First-principles data

r²SCAN+rVV10 run on PdK6As2 (R-3m, No. 166) finished: nearest-neighbour Pd–As distance = 2.54 angstrom, nearest-neighbour K–As distance = 3.27 angstrom, closest K–K contact distance = 3.36 angstrom
r2SCAN run on Pd4Zr2HfAs4 (Pm, No. 6) finished: nearest-neighbour Pd–As distance = 2.46 angstrom, nearest-neighbour Zr–As distance = 2.65 angstrom, nearest-neighbour Hf–As distance = 2.75 angstrom
r2SCAN run on WNi4Ru (Cmmm) finished: closest Ni–Ni contact distance = 2.47 angstrom, nearest-neighbour Ni–Ru distance = 2.56 angstrom, nearest-neighbour W–Ni distance = 2.56 angstrom
r2SCAN run on Y2RhPt (P4/mmm) finished: nearest-neighbour Y–Rh distance = 2.97 angstrom, nearest-neighbour Y–Pt distance = 3.00 angstrom
r2SCAN run on InZn5Ba12 (Immm, No. 71) finished: closest Zn–Zn contact distance = 2.50 angstrom, nearest-neighbour Ba–Zn distance = 3.46 angstrom, nearest-neighbour Ba–In distance = 3.71 angstrom
r2SCAN run on OsSmSi3 (I4mm, No. 107) finished: nearest-neighbour Os–Si distance = 2.33 angstrom, nearest-neighbour Sm–Si distance = 3.08 angstrom
r²SCAN+U run on CrF4 (I41md, No. 109) finished: nearest-neighbour Cr–F distance = 1.71 angstrom
r²SCAN+U run on CuFeCr2O7 (P1) finished: nearest-neighbour Cr–O distance = 1.65 angstrom, nearest-neighbour Fe–O distance = 1.92 angstrom, nearest-neighbour Cu–O distance = 1.94 angstrom